First-principles data

| Compound | Symmetry | Case | Functional | DOS within ~0.4 eV of E$_{F}$ [states/eV per atom] | Spin polarization P close to the Fermi level [%] | net spin magnetisation per cell [μB] | Maximum local spin moment [μB] |
|---|---|---|---|---|---|---|---|
| V$_{2}$S$_{3}$Se | P3m1, no. 156 | bromine substitutional on sulfur (site 3 of 3), on 1 of 12 sublattice sites | PBE+D3(BJ) | 0.534 | -10.79 | 4.195 | 0.764 |